RPBE on r2SCAN geometries gives vacancy-mediated Cu diffusion in Rh [Fm-3m, cubic] (on Rh's site, paired with a vacancy of Rh) (remark: the same calculation in r2SCAN missed its lab check on differences between solutes) a diffusion activation energy at the equilibrium vacancy concentration of 3.26 eV and an activation energy of diffusion at a fixed vacancy concentration of 1.50 eV.

r²SCAN gives vacancy-mediated Fe diffusion in CuAl2 [I4/mcm, tetragonal] (on Al's site, paired with a vacancy of Al, rich limits set by the pure elements or spontaneous vacancies, ignoring other compounds) (remark: this method missed its lab check; an upper bound; a lower path may be missing; diffusion in real samples may be far faster) a Q with thermal equilibrium vacancies (Cu-rich limit) of 1.96 eV and a Q with thermal equilibrium vacancies (Al-rich limit) of 2.20 eV.

PBEsol on r2SCAN geometries gives vacancy-mediated Fe diffusion in Mo [Im-3m, cubic] (on Mo's site, paired with a vacancy of Mo) (remark: the same calculation in r2SCAN missed its lab check on differences between solutes) a diffusion activation energy at the equilibrium vacancy concentration of 3.99 eV and an activation energy of diffusion at a fixed vacancy concentration of 1.01 eV.

RPBE on r2SCAN geometries gives vacancy-mediated Co diffusion in TiAl3 [I4/mmm, tetragonal] (on Al's site, paired with a vacancy of Al, rich limits set by the pure elements or spontaneous vacancies, ignoring other compounds) (remark: the same calculation in r2SCAN missed its lab check; diffusion in real samples may be far faster) a Q with thermal equilibrium vacancies (Ti-rich limit) of 2.66 eV and a Q with thermal equilibrium vacancies (Al-rich limit) of 3.18 eV.

RPBE on r2SCAN geometries gives Ti migration by the vacancy mechanism in Ir [Fm-3m] (on Ir's site, paired with a vacancy of Ir) (remark: the same calculation in r2SCAN missed its lab check on differences between solutes; a lower, disordered structure isn't counted) a diffusion activation energy at the equilibrium vacancy concentration of 4.04 eV and an activation energy of diffusion at a fixed vacancy concentration of 2.56 eV.

optB86b-vdW on r2SCAN geometries predicts that Mn migration by the vacancy mechanism in RuAl [Pm-3m] (on Ru's site, paired with a vacancy of Ru, rich limits set by the pure elements or spontaneous vacancies, ignoring other compounds) (remark: the same calculation in r2SCAN missed its lab check; an upper bound; diffusion in real samples may be far faster) has a Q with thermal equilibrium vacancies (Ru-rich limit) of 3.84 eV and a Q with thermal equilibrium vacancies (Al-rich limit) of 2.59 eV.

r²SCAN predicts that vacancy-mediated Ru diffusion in Ta [Im-3m, cubic] (on Ta's site, paired with a vacancy of Ta) (remark: this method missed its lab check on differences between solutes) has a diffusion activation energy at the equilibrium vacancy concentration of 4.88 eV and an activation energy of diffusion at a fixed vacancy concentration of 1.72 eV.

RPBE on r2SCAN geometries predicts that vacancy-mediated Na diffusion in W [Im-3m, cubic] (on W's site, paired with a vacancy of W) (remark: the same calculation in r2SCAN missed its lab check on differences between solutes) has a diffusion activation energy at the equilibrium vacancy concentration of 4.60 eV and an activation energy of diffusion at a fixed vacancy concentration of 1.36 eV.

r²SCAN predicts that vacancy-mediated W diffusion in Al3Sc [Pm-3m, cubic] (on Al's site, paired with a vacancy of Al, rich limits set by the pure elements or spontaneous vacancies, ignoring other compounds) (remark: this method missed its lab check; diffusion in real samples may be far faster) has a Q with thermal equilibrium vacancies (Al-rich limit) of 3.71 eV and a Q with thermal equilibrium vacancies (Sc-rich limit) of 3.05 eV.

RPBE on r2SCAN geometries predicts that Ta diffusion via vacancies in TaN [P-62m, hexagonal] (self-diffusion, rich limits set by the pure elements or spontaneous vacancies, ignoring other compounds) (remark: the same calculation in r2SCAN missed its lab check; diffusion in real samples may be far faster) has a Q with thermal equilibrium vacancies (Ta-rich limit) of 5.46 eV and a Q with thermal equilibrium vacancies (N-rich limit) of 3.50 eV.

r²SCAN predicts that vacancy-mediated Al diffusion in MoSi2 [I4/mmm, tetragonal] (on Si's site, paired with a vacancy of Si, rich limits set by the pure elements or spontaneous vacancies, ignoring other compounds) (remark: this method missed its lab check; may not be converged with the cell's size; diffusion in real samples may be far faster) has a Q with thermal equilibrium vacancies (Mo-rich limit) of 2.48 eV and a Q with thermal equilibrium vacancies (Si-rich limit) of 3.19 eV.

PBEsol on r2SCAN geometries gives Si migration by the vacancy mechanism in TaSi2 [P6222] (self-diffusion, rich limits set by the pure elements or spontaneous vacancies, ignoring other compounds) (remark: the same calculation in r2SCAN missed its lab check; diffusion in real samples may be far faster) a Q with thermal equilibrium vacancies (Ta-rich limit) of 2.14 eV and a Q with thermal equilibrium vacancies (Si-rich limit) of 3.01 eV.

optB86b-vdW on r2SCAN geometries gives vacancy-mediated Ru diffusion in W2C [P-31m, trigonal] (on W's site, paired with a vacancy of W, rich limits set by the pure elements or spontaneous vacancies, ignoring other compounds) (remark: the same calculation in r2SCAN missed its lab check; diffusion in real samples may be far faster) a Q with thermal equilibrium vacancies (W-rich limit) of 4.22 eV and a Q with thermal equilibrium vacancies (C-rich limit) of 4.14 eV.

r²SCAN gives vacancy-mediated Ge diffusion in NiAl [Pm-3m, cubic] (on Ni's site, paired with a vacancy of Ni, rich limits set by the pure elements or spontaneous vacancies, ignoring other compounds) (remark: this method missed its lab check; an upper bound; diffusion in real samples may be far faster) a Q with thermal equilibrium vacancies (Ni-rich limit) of 3.64 eV and a Q with thermal equilibrium vacancies (Al-rich limit) of 2.58 eV.

PBEsol on r2SCAN geometries gives vacancy-mediated Cu diffusion in ZrC [Fm-3m, cubic] (on Zr's site, paired with a vacancy of Zr, rich limits set by the pure elements or spontaneous vacancies, ignoring other compounds) (remark: the same calculation in r2SCAN missed its lab check; a lower path may be missing; diffusion in real samples may be far faster) a Q with thermal equilibrium vacancies (Zr-rich limit) of 8.09 eV and a Q with thermal equilibrium vacancies (C-rich limit) of 7.13 eV.

r²SCAN gives W migration by the vacancy mechanism in TiC [Fm-3m] (on Ti's site, paired with a vacancy of Ti, rich limits set by the pure elements or spontaneous vacancies, ignoring other compounds) (remark: this method missed its lab check; a lower, disordered structure isn't counted; a lower path may be missing; diffusion in real samples may be far faster) a Q with thermal equilibrium vacancies (Ti-rich limit) of 10.73 eV and a Q with thermal equilibrium vacancies (C-rich limit) of 9.93 eV.

PBEsol on r2SCAN geometries gives V_N-mediated Al_N diffusion in TiTaN2 [I41/amd, tetragonal] (an ordered alloy) (remark: the same calculation in r2SCAN missed its lab check; diffusion in real samples may be far faster) an activation energy for diffusion including the vacancy formation energy relative to N2 of 3.56 eV.

optB86b-vdW on r2SCAN geometries gives Zn migration by the vacancy mechanism in Ti5Si3 [P63/mcm] (on Ti's site, paired with a vacancy of Ti, rich limits set by the pure elements or spontaneous vacancies, ignoring other compounds) (remark: the same calculation in r2SCAN missed its lab check; diffusion in real samples may be far faster) a Q with thermal equilibrium vacancies (Ti-rich limit) of 5.03 eV and a Q with thermal equilibrium vacancies (Si-rich limit) of 3.79 eV.

optB86b-vdW on r2SCAN geometries gives vacancy-mediated Al diffusion in TiB2 [P6/mmm, hexagonal] (on Ti's site, paired with a vacancy of Ti, rich limits set by the pure elements or spontaneous vacancies, ignoring other compounds) (remark: the same calculation in r2SCAN missed its lab check; may not be converged with the cell's size; diffusion in real samples may be far faster) a Q with thermal equilibrium vacancies (Ti-rich limit) of 10.75 eV and a Q with thermal equilibrium vacancies (B-rich limit) of 7.46 eV.

RPBE on r2SCAN geometries gives vacancy-mediated Mo diffusion in CoSi2 [Fm-3m, cubic] (on Co's site, paired with a vacancy of Co, rich limits set by the pure elements or spontaneous vacancies, ignoring other compounds) (remark: the same calculation in r2SCAN missed its lab check; a structure wasn't relaxed in its final electronic state; an upper bound; diffusion in real samples may be far faster) a Q with thermal equilibrium vacancies (Co-rich limit) of 3.48 eV and a Q with thermal equilibrium vacancies (Si-rich limit) of 2.24 eV.

RPBE on r2SCAN geometries predicts that Cu migration by the vacancy mechanism in TiAlN2 [I41/amd] (an ordered alloy, on N's site, paired with a vacancy of N) (remark: the same calculation in r2SCAN missed its lab check; diffusion in real samples may be far faster) has an activation energy for diffusion including the vacancy formation energy relative to N2 of 5.50 eV.

PBEsol on r2SCAN geometries predicts that Ru migration by the vacancy mechanism in MoN [Pnma] (on Mo's site, paired with a vacancy of Mo, axes b < c < a, rich limits set by the pure elements or spontaneous vacancies, ignoring other compounds) (remark: the same calculation in r2SCAN missed its lab check; the perfect host can distort, which makes this less sure; a lower path may be missing; diffusion in real samples may be far faster) has a Q with thermal equilibrium vacancies (Mo-rich limit) of 3.95 eV and a Q with thermal equilibrium vacancies (N-rich limit) of 2.88 eV.

optB86b-vdW on r2SCAN geometries predicts that vacancy-mediated Mg diffusion in WC [P-6m2, hexagonal] (on W's site, paired with a vacancy of W, rich limits set by the pure elements or spontaneous vacancies, ignoring other compounds) (remark: the same calculation in r2SCAN missed its lab check; may not be converged with the cell's size; diffusion in real samples may be far faster) has a Q with thermal equilibrium vacancies (W-rich limit) of 9.25 eV and a Q with thermal equilibrium vacancies (C-rich limit) of 8.76 eV.

RPBE on r2SCAN geometries gives vacancy-mediated Al diffusion in Ta2N [P-31m, trigonal] (on Ta's site, paired with a vacancy of Ta, rich limits set by the pure elements or spontaneous vacancies, ignoring other compounds) (remark: the same calculation in r2SCAN missed its lab check; diffusion in real samples may be far faster) a Q with thermal equilibrium vacancies (Ta-rich limit) of 5.42 eV and a Q with thermal equilibrium vacancies (N-rich limit) of 4.25 eV.

optB86b-vdW on r2SCAN geometries predicts that vacancy-mediated Co diffusion in MoP [P-6m2, hexagonal] (on P's site, paired with a vacancy of P, rich limits set by the pure elements or spontaneous vacancies, ignoring other compounds) (remark: the same calculation in r2SCAN missed its lab check; an upper bound; diffusion in real samples may be far faster) has a Q with thermal equilibrium vacancies (Mo-rich limit) of 3.57 eV and a Q with thermal equilibrium vacancies (P-rich limit) of 4.94 eV.

optB86b-vdW on r2SCAN geometries predicts that vacancy-mediated W diffusion in Ti2N [P42/mnm, tetragonal] (on Ti's site, paired with a vacancy of Ti, rich limits set by the pure elements or spontaneous vacancies, ignoring other compounds) (remark: the same calculation in r2SCAN missed its lab check; diffusion in real samples may be far faster) has a Q with thermal equilibrium vacancies (Ti-rich limit) of 7.13 eV and a Q with thermal equilibrium vacancies (N-rich limit) of 4.96 eV.

r²SCAN predicts that vacancy-mediated Mo diffusion in Ti2AlC [P63/mmc, hexagonal] (on Al's site, paired with a vacancy of Al) (remark: this method missed its lab check; an upper bound; diffusion in real samples may be far faster) has an activation energy of diffusion with equilibrium vacancies, referenced to bulk Al of 3.83 eV.

optB86b-vdW on r2SCAN geometries gives vacancy-mediated Zn diffusion in HfN [Fm-3m, cubic] (on N's site, paired with a vacancy of N, rich limits set by the pure elements or spontaneous vacancies, ignoring other compounds) (remark: the same calculation in r2SCAN missed its lab check; diffusion in real samples may be far faster) a Q with thermal equilibrium vacancies (Hf-rich limit) of 3.20 eV and a Q with thermal equilibrium vacancies (N-rich limit) of 4.86 eV.

RPBE on r2SCAN geometries gives vacancy-mediated Si diffusion in Nb [Im-3m, cubic] (on Nb's site, paired with a vacancy of Nb) (remark: the same calculation in r2SCAN missed its lab check on differences between solutes) a diffusion activation energy at the equilibrium vacancy concentration of 3.00 eV and an activation energy of diffusion at a fixed vacancy concentration of 0.39 eV.

RPBE on r2SCAN geometries predicts that vacancy-mediated Co diffusion in Re [P63/mmc, hexagonal] (on Re's site, paired with a vacancy of Re) (remark: the same calculation in r2SCAN missed its lab check on differences between solutes) has a diffusion activation energy at the equilibrium vacancy concentration of 4.90 eV and an activation energy of diffusion at a fixed vacancy concentration of 1.77 eV.

PBEsol on r2SCAN geometries gives vacancy-mediated Ru diffusion in TaC [Fm-3m, cubic] (on Ta's site, paired with a vacancy of Ta, rich limits set by the pure elements or spontaneous vacancies, ignoring other compounds) (remark: the same calculation in r2SCAN missed its lab check; diffusion in real samples may be far faster) a Q with thermal equilibrium vacancies (Ta-rich limit) of 7.96 eV and a Q with thermal equilibrium vacancies (C-rich limit) of 7.53 eV.

RPBE on r2SCAN geometries gives Al migration by the vacancy mechanism in ZrN [Fm-3m] (on N's site, paired with a vacancy of N, rich limits set by the pure elements or spontaneous vacancies, ignoring other compounds) (remark: the same calculation in r2SCAN missed its lab check; diffusion in real samples may be far faster) a Q with thermal equilibrium vacancies (Zr-rich limit) of 2.21 eV and a Q with thermal equilibrium vacancies (N-rich limit) of 4.18 eV.